Computed values

formula  symmetry  theory  average volume per atom [Å³ per atom]
CdHOBr  P6₃mc  HSE06 hybrid DFT  17